Computed values

Crystal, Symmetry, Case, Theory, Surface energy per unit area [J m-2]
NbCo2Cu intermetallic, "Fm-3m, #225", "(110) face, 8.2 Å film", PET-OMat-S (machine-learned potential), 2.15